Simulation summary

| compound | space group | system | method | remark | result |
|---|---|---|---|---|---|
| rhombohedral RbHS | R3m | at 3 GPa | RPA@r²SCAN | - | enthalpy with the Cmcm phase taken as zero 10.83 meV per atom |
| Mg2Cd2Hg2TeS5 | C2 | +1.5% uniaxial strain along [010] | hybrid DFT (HSE06) | without LO-TO splitting | highest optical phonon frequency at Γ 339 1/cm |